Computed values

Q: What does r2SCAN+U give for MnNbVO6 (Pca21)?
A: The O 2p PDOS per atom integrated over occupied states is 4.9 and the oxygen 2p band centre (filled states only, valence band top at zero) is -3.71 eV.

Task: estimate the r2SCAN result for barium strontium copper silicide (BaSrCuSi3) (Fmmm, no. 69).
Answer: ρλ product along the least favorable axis 189 ×10⁻¹⁶ Ω m²

Task: estimate the HSE06 result for sodium lithium neptunium sulfide (Na2LiNpS4) (P2/m, no. 10).
Answer: computed smallest direct gap 1.79 eV

Task: estimate the r2SCAN result for strontium calcium aluminum oxide (SrCa2AlO) (P4/mmm, no. 123).
Answer: modulus of hydrostatic compression 49.7 GPa

Q: What does r2SCAN give for LaAgCdF6 (P42nm)?
A: The volume per atom is 17.6 Å³ per atom.

Q: What does r2SCAN+rVV10 shifted to the HSE06 gap give for C6H9ClN2O2 (C2/c, no. 15)?
A: The n∞ is 1.70, the electronic contribution to the dielectric constant is 2.90, the index of refraction n for 589 nm light is 1.73, the long-wavelength birefringence is 0.212, the Δn at 589 nm is 0.230 and the Abbe number is 44.

Q: What does r2SCAN give for strontium palladium platinum silicide (Sr2Pd3PtSi4) (P-4m2, no. 115)?
A: The ε2^inter(0.5 eV) is 51, the ε2^inter(0.75 eV) is 51, the ε2^inter(1 eV) is 38, the ε2^inter(1.25 eV) is 26, the ε2^inter(1.5 eV) is 19 and the ε2^inter(2 eV) is 9.4.

Q: What does r2SCAN+rVV10 give for Ca2GeTe3 (Immm, no. 71)?
A: The Ge NQCC (absolute value) is 2.39 MHz and the Ge NQR frequency ν_NQR (highest line) is 0.370 MHz.

Q: What does r2SCAN+rVV10 give for C14H13F3O5 (P-1, no. 2)?
A: The conduction-band effective mass is 4.90 m0.

Task: estimate the r2SCAN+rVV10 result for C14H11O4Rb (C2/c, no. 15).
Answer: pressure derivative of the band gap -195 meV/GPa, computed volumetric deformation potential of the energy gap 2.61 eV, computed hydrostatic deformation potential of the lowest direct gap (dE/d ln V) 2.67 eV and modulus of hydrostatic compression 13.4 GPa

Q: What does r2SCAN give for La2HfZrP4 (P2/m)?
A: The Zr NQCC (absolute value) is 7.72 MHz and the Zr NQR frequency ν_NQR (highest line) is 2.32 MHz.

Task: estimate the r2SCAN result for Hf10Sn7 intermetallic (P-31m, no. 162).
Answer: CIE 1976 lightness 74, CIE a* 2, CIELAB yellow-blue coordinate b* 1 and C* (CIELAB color) 3

Q: What does r2SCAN give for Sr2AgAu3Sn4 intermetallic (P-4m2, no. 115)?
A: The Ag 4d PDOS per atom integrated over occupied states is 9.8, the centroid of the occupied Ag 4d PDOS (EF = 0) is -5.10 eV, the Au 5d PDOS per atom integrated over occupied states is 9.7, the centroid of the occupied Au 5d PDOS (EF = 0) is -4.99 eV, the Sn 5s PDOS per atom integrated over occupied states is 1.6 and the centroid of the occupied Sn 5s PDOS (EF = 0) is -7.36 eV.

Q: What does r2SCAN give for ordered Ba0.75Sr0.25O (Pm-3m, no. 221)?
A: The compression modulus is 79 GPa.

Task: estimate the HSE06 result for rubidium iron chromium fluoride (Rb2FeCrF6) (I4/mmm, no. 139).
Answer: maximum absolute local magnetic moment on Fe (atomic-sphere integration) 3.41 μ_B and maximum absolute local magnetic moment on Cr (atomic-sphere integration) 3.14 μ_B

Task: estimate the r2SCAN+rVV10 shifted to the HSE06 gap result for C15H17N3O4S (P21, no. 4).
Answer: n∞ 1.74, electronic contribution to the dielectric constant 3.01, index of refraction n for 589 nm light 1.77, long-wavelength birefringence 0.241, Δn at 589 nm 0.271 and Abbe number 27